Sr2Mg (P4/mmm); r²SCAN; Sr 4d PDOS at EF (states/eV/Sr atom) 1.03
Zr₄CoP (P4/mcc); r²SCAN; Zr 4d PDOS at EF (states/eV/Zr atom) 0.92; Co 3d PDOS at EF (states/eV/Co atom) 0.69; P 3p PDOS at EF (states/eV/P atom) 0.16